DFT results

interstitial H in amorphous In2O3 (in cells of 150 atoms) (150-atom sample no. 3, Fermi level at the conduction band minimum, against ½H2) was studied in HSE06 (relaxed in HSE06) (remark: a learned potential made the glass; the activation energy is too high, to judge by measurements on In-Ga-Zn oxides), where its sum of the lowest formation energy and the long-range migration barrier, charge +1 equals -0.35 eV.